Simulation summary

At the HSE06 at r2SCAN's lattice level, Si on Ga's site next to a vacancy of Ga in zinc-blende GaAs (F-43m) (charge -2, Cs symmetry) shows a mean bond length d_Si–As from the defect Si to its 4 nearest As atoms (64-atom host supercell, 1×1×1 k-mesh) of 2.394 Å.